First-principles data

CaH(NH2) [#62]; r2SCAN; volumetric mass density 1.73 g cm⁻³; energy relative to competing phases 63 meV per atom; crystal binding energy relative to isolated atoms 3.39 eV/atom
TlTaOCl4 [#5]; r2SCAN+rVV10; volumetric mass density 5.45 g cm⁻³; energy relative to competing phases -10 meV per atom; crystal binding energy relative to isolated atoms 4.55 eV/atom
KCuF4 [#140]; r2SCAN; volumetric mass density 3.23 g cm⁻³; energy relative to competing phases 44 meV per atom; crystal binding energy relative to isolated atoms 3.53 eV/atom
CuMn2F6 [#12]; r2SCAN; volumetric mass density 4.37 g cm⁻³; energy relative to competing phases 44 meV per atom; crystal binding energy relative to isolated atoms 4.23 eV/atom